First-principles data

CdGeAsP (I212121, no. 24), at T = 600 K; r²SCAN; a-axis phonon thermal conductivity κph: 3.7 W/(m·K); b-direction phonon thermal conductivity kph: 3.8 W/(m·K); lattice part of the thermal conductivity along c: 3.5 W/(m·K)
FeBi2Ba3O9 (P-3m1, no. 164), at T = 300 K; r2SCAN+U (remark: metallic, and in good metals electrons carry most of the heat; the lattice part leaves out scattering by electrons, so may be too high); a-axis phonon thermal conductivity κph: 2.4 W/(m·K); b-direction phonon thermal conductivity kph: 2.4 W/(m·K); lattice part of the thermal conductivity along c: 2.1 W/(m·K)
β-HfNBr (R-3m, no. 166); r2SCAN+rVV10; heat capacity per unit mass at constant volume and 298 K: 0.226 J/(g K)
CrCa2N3 (P-1, no. 2), at T = 300 K; r²SCAN; percentage ratio of third-order to harmonic forces under classical thermal sampling: 14; percent of heat-carrying phonon scattering due to four-phonon processes: 6; coherence contribution to lattice thermal conductivity in percent: 6
CdRuY4 (F-43m, no. 216); r²SCAN; average self-force constant of Y: 79 N/m; average self-force constant of Ru: 66 N/m; average self-force constant of Cd: 54 N/m
Bi3Te2S (P-3m1, no. 164); r2SCAN+rVV10; average self-force constant of Bi: 78 N/m; average self-force constant of Te: 69 N/m; average self-force constant of S: 58 N/m
Ba5Mn3O12F (P63/m); r2SCAN+U (remark: without LO-TO splitting); maximum zone-center phonon frequency (no LO-TO splitting): 849 cm^-1
ordered CuGa0.5Al0.5SeS (C2, no. 5), at T = 600 K; r²SCAN; 50% quantile of the κL-weighted phonon frequency distribution: 33 cm^-1; 90% quantile of the κL-weighted phonon frequency distribution: 60 cm^-1
L12 Pd3Sn (Pm-3m), electrons; r2SCAN + SOC (remark: The undoped crystal's own electrons and holes change the coefficient by 10 μV/K or more up to 10²¹ per cm³ at 300 K, up to 10²¹ at 600 K and up to 10²¹ at 900 K, and the second set's often at heavier doping and lower temperature too. Those values, of which some even have their sign reversed, hang on the overlap, and on giving electrons and holes the same relaxation time); Seebeck coefficient α for a doping density of 1e+18/cm³ at 300 K: 43 μV/K; Seebeck coefficient α for a doping density of 1e+19/cm³ at 300 K: 43 μV/K; Seebeck coefficient α for a doping density of 1e+20/cm³ at 300 K: 42 μV/K; Seebeck coefficient α for a doping density of 1e+21/cm³ at 300 K: 1 μV/K
BaW2TeO9 (P21); HSE; ε_inf: 3.95; refractive index (RI): 1.99; birefringence δ: 0.102; sub-bandgap reflectance: 0.109; electronic polarizability: 21.8 Å³ per formula unit
NiHo2B4O10 (P21/c, no. 14); r2SCAN+U; phonon cutoff frequency: 1322 cm^-1; zone-center wavenumber νLO of the highest longitudinal mode: 1308 cm^-1; average phonon frequency: 555 cm^-1; Debye temp. (from avg. phonon frequency): 1065 K; maximum phonon gap width Δω_max: 34 cm^-1; phonon zero-point energy EZP: 103.3 meV/atom
TlNa3Br6 (P21/c, no. 14); r2SCAN+rVV10; rms vibrational amplitude of Br in the a direction at 298 K: 0.176 angstrom; u_rms(Br) along b at 298 K: 0.167 angstrom; rms displacement of Br along c at 298 K: 0.184 angstrom